When an O atom (bonded to 2 Ga and 1 Zn; 3.83 Å from the defect) at interstitial H (charge +1; as a hydroxyl; nearest metals Ga at 2.5 Å, Zn at 2.6 Å, In at 2.8 Å, In at 2.8 Å and In at 3.0 Å) in amorphous 2:2:1 indium-gallium-zinc oxide is calculated with LAK on r2SCAN geometries (remark: such values missed their lab check; a learned potential made the glass), the quadrupole coupling C_Q of ¹⁷O is 3.84 MHz.
When the gas-phase abstraction Ru(PhEt)(chd) + CH3 → Ru(cyclo[C(CHCH3)CHCHCHCHCH])(chd) + CH4 (PhEt: ethylbenzene, chd: 1,3-cyclohexadiene) is calculated with ωB97M-V//ωB97X-D3(BJ) (remark: this method missed its lab check on activation energies), the activation enthalpy at 298 K (from separated reactants, doublet path) is 39.8 kJ/mol.
We ran ωB97M-V//ωB97X-D3(BJ) on the product complex for the gas-phase ligand-exchange reaction PtCl₂(CO)₂ + Al(CH₃)₃ → Pt(CH₃)Cl(CO)₂ + Al(CH₃)₂Cl (spin-zero state) (remark: not checked against measurements) and found that its enthalpy at 298 K relative to the separated reactants is -187.4 kJ/mol.
We ran transition-state theory on rev-vdW-DF2//r2SCAN+rVV10 on the reaction Mo(cht)(CO)3 → Mo(cht)(CO)2* + CO (Mo(cht)(CO)3 = tricarbonyl(cycloheptatriene)molybdenum) at a full inhibitor layer of trimethoxy(propyl)silane (bound by Si(nPr)(OMe)3 + H* → SiC5H13O2* + CH4O; 2.8 per nm²) on a-SiO₂ (4.1 OH/nm²) (surface cell area 1.45 nm², p = 10 Pa) (remark: not checked against measurements; a structure isn't fully relaxed; from a constrained structure, not a true saddle; one patch of a glass that a learned potential made; the final products' energy is unknown; the slab has a lower form; with estimated vibrations) and found that its log10 of the net rate per site in s⁻¹, ignoring competing reactions (150 °C) is -55.9, its log10 of the net rate per site in s⁻¹, ignoring competing reactions (250 °C) is -45.5 and its log10 of the net rate per site in s⁻¹, ignoring competing reactions (350 °C) is -38.4.
We ran r2SCAN ΔSCF on r2SCAN+rVV10 geometries on a surface Rh atom (bonded to H and 9 Rh, and to Al of the adsorbate; 0.1 Å above the adsorbate-free surface's top heavy atom) beside reacted AlHMe2 (split into C2H6Al (on Rh) and H (on Rh)) on clean Rh(111) surface (θ = 1.01 nm⁻²) (remark: its lab check passed, but had no case like this; other products may be lower) and found that its core-level Rh 3d5/2 binding energy (from the Fermi level, calibrated to one measured line) is 306.91 eV, its core-level Rh 3d5/2 binding-energy shift (relative to the substrate's own line) is -0.31 eV, its initial-state part of the Rh 3d5/2 shift (relative to the substrate's own line) is -0.51 eV and its final-state (screening) part of the Rh 3d5/2 shift (relative to the substrate's own line) is 0.20 eV.
When the point defect Nᵢ in 4H-carborundum (4H polytype, charge 0, spin 1/2, about Cs symmetry, nucleus: Si with 4 C at 1.87 to 1.89 Å, 3.09 Å from the atom with the most spin) is calculated with DFT-HSE06, the net spin on the atom (in its Voronoi cell) is 0.001 electrons and the net s spin on the atom (in its PAW sphere) is 0.001 electrons.
When the reaction Si-N + NH3 → Si-NH2 + H-N of one molecule with one Si-N bond in a-Hf₂Si₂O₅N₂ (single representative site, d(Si–N) = 1.69 Å, attacked Si coordination: 2 O + 2 N, leaving N coordination: 3 Si, ∠Si–N–Si = 120° and 151° to the breaking bond) is calculated with rev-vdW-DF2 on r2SCAN+rVV10 geometries (remark: barely checked against measurements; a learned potential made the glass; other bonds change too; probably about 0.2 eV too low, to judge by coupled cluster on molecules; the search is unsure in glasses with a metal; the attacked bond doesn't fully break), the transition-state energy (relative to the free gas and the empty glass) is 2.08 eV.
We ran PBE0-D3(BJ)//ωB97X-D3(BJ) on gaseous GeI (name: iodogermylidyne radical) (remark: not checked against measurements; probably a little low, as the bonds to iodine come out too short) and found that its vertical electron affinity is 1.34 eV and its anion vertical detachment energy is 1.61 eV.
We ran binary-encounter-Bethe (BEB) theory on Hartree-Fock orbitals with an ωB97M-V threshold on gaseous GeMeBr (name: bromo(methyl)germanium) (remark: not checked against measurements) and found that its electron-impact ionization rate coefficient (Maxwellian electrons, kT = 2 eV) is 4.8e-16 m³/s, its electron-impact ionization rate coefficient (Maxwellian electrons, kT = 3 eV) is 3.5e-15 m³/s, its electron-impact ionization rate coefficient (Maxwellian electrons, kT = 5 eV) is 2e-14 m³/s and its electron-impact ionization rate coefficient (Maxwellian electrons, kT = 10 eV) is 9e-14 m³/s.
When an In atom (bonded to 5 O; 3.53 Å from the defect) at an O vacancy holding two H (charge +2; as one H on metal and a hydroxyl; the missing O was bonded to 3 In; nearest metals In at 2.1 Å, In at 2.1 Å, In at 2.3 Å, In at 3.4 Å and In at 3.6 Å) in amorphous In-Zn-O with In:Zn = 5:1 is calculated with LAK on r2SCAN geometries (remark: such values missed their lab check, which had only other elements; a learned potential made the glass; includes a lasting rearrangement of the glass), the quadrupole coupling C_Q of ¹¹⁵In is 85 MHz.
When CH₃NCH* dissociation to CH₃NC* + H* at the (111) surface of copper is calculated with RPBE//rev-vdW-DF2 (remark: not checked against measurements), the reaction energy (each species adsorbed separately) is -0.06 eV.
We ran B2GP-PLYP-D3(BJ)//ωB97X-D3(BJ) on the gas-phase dissociative electron attachment e⁻ + BeH2 → BeH + H⁻ (remark: not checked against measurements) and found that its thermochemical threshold energy at 0 K is 3.36 eV.
We ran PBE0-D3(BJ)//ωB97X-D3(BJ) on the gas-phase dissociation BCl3(PMe3) → BCl3 + PMe3 (remark: not checked against measurements) and found that its bond dissociation energy at 0 K is 1.41 eV.
We ran DFT-r2SCAN on an In atom (neighbours O at 2.03, 2.08, 2.13 and 2.14 Å; nearest metal Zn at 2.94 Å; 2.15 Å from the defect) at an O vacancy (charge +2; the missing O was bonded to 4 In; nearest metals In at 2.1 Å, In at 2.2 Å, In at 2.4 Å, In at 2.8 Å and Zn at 3.0 Å) in amorphous In-Zn-O with In:Zn = 1:2 (remark: not checked against measurements; a learned potential made the glass; includes a lasting rearrangement of the glass; without the cell's charged background, about 0.2 eV higher per unit of positive charge; with the core hole its sign may differ) and found that its initial-state In 1s binding-energy shift (relative to its element's mean in the defect-free film) is 0.63 eV and its initial-state In 1s binding-energy shift (relative to the same atom without the defect) is 0.49 eV.
We ran r2SCAN+rVV10//rev-vdW-DF2 on Mo adatoms on Mo(321) (1.11 nm² of surface per periodic cell) (remark: not checked against measurements) and found that its mean formation energy per adsorbate (0.9 per nm², against Mo(s)) is 0.58 eV, its mean formation energy per adsorbate (5.4 per nm², against Mo(s)) is -0.03 eV, its mean formation energy per adsorbate (10.8 per nm², against Mo(s)) is 0.00 eV and its mean formation energy per adsorbate (16.2 per nm², against Mo(s)) is 0.00 eV.
When Ag adatom on suspended graphene with a 5-7 tilt grain boundary (misorientation angle 21.8°) (where the atom settles on the sheet) is calculated with r2SCAN+rVV10, the Bader charge of Ag is 0.16 e, the Hirshfeld moment of Ag is 0.62 μB, the net spin moment is 0.98 μB and the shortest Ag-C distance is 2.38 Å.